DFT results

## YWN3 (space group C2/c), at 7.5 GPa
DD-r2SCANH results
computed lowest direct band-gap energy E_dir: 3.697 eV

## LaSn2BiO6 (space group R-3, No. 148), +1% uniaxial deformation along [11-20]
DFT-PBEsol results
remark: doubtful
orientationally averaged effective hole mass (harmonic average): 1.743 m0